PBE predicts that Sn₂SbS₂Br₃ (space group Cmc2₁) has an electron band mass of 0.35 m0.

LAK predicts that the lead zirconium oxide PbZrO₃ (space group Amm2) ((001)-plane biaxial strain: +1.6%) has an electron band mass of 0.37 m0.

PBE gives a sheet of ZrSn3S8 (+1.2% biaxial strain in its plane) an electron band mass of 0.37 m0.

revTPSS predicts that PbMgSeTe (space group P3m1) (pressure: 1.5 GPa) has an electron band mass of 0.41 m0.

r2SCAN predicts that C-type Lu₂Si₂O₇ has an electron band mass of 0.48 m0.

PBE+D3(BJ) gives 2H-WSe₂ (+1% biaxial strain in (0001), no Poisson relaxation) an electron band mass of 0.48 m0.

PBE+D4 predicts that ordered Li₀.₂₅Na₁.₇₅O (space group C2/m) has an electron band mass of 0.33 m0.

PBEsol gives GaIn₂BN₄ (space group P3m1) an electron band mass of 0.10 m0.

As measured, Si3N4 (amorphous) has an electron mass of 0.5 m_e (film, approximate value). PBEsol gives α-Si₃N₄ (space group P31c) (-3% biaxial strain in (0001), no Poisson relaxation) an electron band mass of 0.66 m0.

AM05 predicts that ordered Ga₀.₅Al₀.₅N (space group P3m1) (uniaxial strain ε = -2% along [11̄00]) has an electron band mass of 0.23 m0.

PBEsol gives the scandium oxide Sc₂O₃ (space group Ia3̄) (keeping the Y₂O₃ lattice) an electron band mass of 1.70 m0.

LAK gives the indium gallium aluminum phosphide InGaAlP₃ (space group P3m1) (remark: doubtful) an electron band mass of 0.23 m0.